Calculated properties

trigonal GeTe₂(112̄2) surface (No. 164) was studied in PBEsol, where its E_surf equals 0.35 J/m². trigonal KAu₃SnSi₂Te₆(213̄0) surface (No. 149) was studied in r2SCAN+rVV10, where its E_surf equals 0.33 J/m².